Task: estimate the HSE06 result for Ba2Sc2O5 [Ima2].
Answer: calculated band gap 4.31 eV

Q: What does r2SCAN give for ScTi3N4 [I4/mmm]?
A: The calculated band gap is 0.00 eV.

Q: What does HSE06 give for AuAsO4 [C2/c]?
A: The calculated band gap is 3.70 eV.

Q: What does HSE06 give for SrCaYRuO6 [P2_1]?
A: The calculated band gap is 2.45 eV.